Calculated properties

PBEsol predicts that Nb6AsP5 (Imm2, #44) has a lattice constant a of 3.344 Å, a lattice constant b of 9.999 Å, a lattice constant c of 11.34 Å, a density of 6.895 g/cm³, a mean distance to the nearest neighbour of 2.517 Å and a shortest distance between two atoms of 2.482 Å.